Calculated properties

## beta-Cr2N (P-31m), Al substituting for Cr, 1 in 18
r2SCAN results
D(E) averaged from about 0.4 eV below to about 0.4 eV above EF: 0.967 states/eV per atom

## ordered Mg0.25Cd0.75Te (P-43m, No. 215), Ga_Cd, 1/12 substitution
DD-r2SCANH results
calculated widest gap in the density of states around EF: 1.304 eV
highest spin moment of any atom: 0.171 Bohr magnetons

## Ni2Cu4SnSb7 (Pm, No. 6)
PBEsol results
D(E) averaged from about 0.4 eV below to about 0.4 eV above EF: 0.439 states/eV per atom

## BeZnTeSe (Pmc21, No. 26)
r2SCAN results
bulk modulus K: 62 GPa